We ran r²SCAN+rVV10 on GeTeO5 (space group No. 14) and found that its formation energy is -1.29 eV per atom.